Task: estimate the PET-MAD-S 1.6+D3(BJ) (machine-learned potential) result for rhombohedral tin zirconium oxide SnZrO3 (R3m) ((0001)-plane biaxial strain: +1%, cell clamped out of plane).
Answer: E(ε) − E(0) 3.178 meV per atom and average of the two in-plane principal stresses (tension taken as positive) 3.435 GPa

Q: What does PET-OMat-S (machine-learned potential) give for monoclinic intermetallic Fe6Co (C2/m) ((001)-plane biaxial strain: -0.8%)?
A: The E(ε) − E(0) is 1.435 meV per atom and the average of the two in-plane principal stresses (tension taken as positive) is -2.535 GPa.

Task: estimate the SevenNet-l3i5 (machine-learned potential) result for monoclinic Bi4PO4I (C2/m) ((001)-plane biaxial strain: +1.5%).
Answer: E(ε) − E(0) 2.994 meV per atom and average of the two in-plane principal stresses (tension taken as positive) 1.536 GPa

Task: estimate the SevenNet-0 (machine-learned potential) result for monoclinic zinc indium aluminum oxide Zn2InAl3O8 (Cm) ((010)-plane biaxial strain: -4.5%).
Answer: E(ε) − E(0) 35.79 meV per atom and average of the two in-plane principal stresses (tension taken as positive) -11.47 GPa

Q: What does r²SCAN give for CuPt-ordered InGaSb2 (-2% strain applied along the [11-20] axis) (remark: doubtful: it includes the strain energy of another functional's geometry)?
A: The E(ε) − E(0) is 4.123 meV per atom.

Q: What does Stillinger-Weber (force field) give for Cd2ZnTe3 (Cm) (+1% uniaxial strain along [001], other dimensions held)?
A: The E(ε) − E(0) is 0.737 meV per atom and the uniaxial stress σ (positive in tension) is 0.737 GPa.

Task: estimate the SevenNet-0 (machine-learned potential) result for AuCr2GaO4 (C2/m) (-2% biaxial strain in the (001) plane) (remark: not the ground state).
Answer: E(ε) − E(0) 7.267 meV per atom and average of the two in-plane principal stresses (tension taken as positive) -4.957 GPa

Task: estimate the SCAN result for a two-dimensional crystal of SnSSe (strained +1% along both in-plane axes).
Answer: E(ε) − E(0) 2.009 meV per atom and average in-plane stress σ2D (+ tensile, − compressive) 0.870 N/m